Computed values

With DFT (PBEsol), we obtain for LiRuC2O6 (space group R-3) a minimum optical phonon frequency ω$_{min}$ at the Γ point (imaginary modes negative) of 226.4 cm-1.

With r2SCAN meta-GGA, we obtain for MnCo$_{3}$Pt$_{2}$Ni$_{2}$ (space group P-4m2, tetragonal) (P = 12 GPa) a mean atomic volume of 11.7 Å^3/atom.

Calculations on TiMnCo$_{6}$ (space group P4/mmm, tetragonal) ((001) in-plane biaxial strain of +0.5%) with PBEsol+DMFT yield a long-time d-shell moment in the paramagnet (maximum over sites) of 1.298 μ_B, a largest instantaneous d-electron local moment of 2.404 μ_B and a quasiparticle mass enhancement of 1.864.

Calculations on NaHg2GaS4 (space group C2) with DFT (PBEsol) yield an energy relative to the ordered I-42m structure of 22.99 meV per atom.

Calculations on TaNb$_{2}$N$_{3}$ (space group Immm, orthorhombic) (P = 1.5 GPa) with DFT (PBEsol) yield a mean atomic volume of 10.5 Å^3/atom.

With N12, we obtain for Ni$_{5}$In$_{3}$ (space group Cmmm, orthorhombic) ((010) in-plane biaxial strain of +1.6%) a DOS near E$_{F}$ (about ±0.2 eV) of 0.572 states/eV per atom.

With HSE06 hybrid DFT, we obtain for ordered In$_{0.75}$Al$_{0.25}$P (space group R-3m, rhombohedral) (remark: doubtful) a DOS near E$_{F}$ (about ±0.2 eV) of 0.339 states/eV per atom.

Calculations on TaW$_{2}$CN$_{2}$ (space group P3m1, trigonal) with DFT-LDA (remark: doubtful: it includes the strain energy of another functional's geometry) yield a heat of formation of -0.88 eV per atom.